At the r2SCAN+rVV10 level, RbIn4I5 in I4/m (+0.75% biaxial strain in the (001) plane) shows a volume of 43.0 Å³/atom.
According to DFT (PBEsol), HfRhCuSi2 in I-4m2 has a lowest optical phonon at the zone centre (negative if imaginary) of 102.9 cm⁻¹.
According to HSE06+BSE, M'-yttrium tantalate has a binding energy of the lowest direct exciton of 1.130 eV, an energy of the lowest bright exciton of 5.501 eV and a refractive index at 589 nm with excitons of 2.183.
At the DFT (PBEsol) level, MoRu2Al in P4/mmm shows an elastic constant C13 of 217.2 GPa, an elastic constant C33 of 363.2 GPa, an elastic constant C44 of 167.6 GPa, a Poisson's ratio (Hill average) of 0.288, a longitudinal speed of sound in a polycrystal of 6.675 km/s and a transverse speed of sound in a polycrystal of 3.642 km/s.
At the r2SCAN meta-GGA level, LaInC in P4/nmm shows a formation energy of 0.29 eV/atom.
At the DFT (PBEsol) level, Ge2N2O in Cmc2_1 (+1% uniaxial strain along [010]) shows an energy relative to the unstrained cell of 0.598 meV/atom and a uniaxial stress, positive in tension of 1.382 GPa.
According to r2SCAN meta-GGA, NaAgAl2S2Te2 in C2 has a volume of 26.3 Å³/atom.
According to DFT-LDA, Hg2ZnSSe2 in Cm has a volume of 24.8 Å³/atom.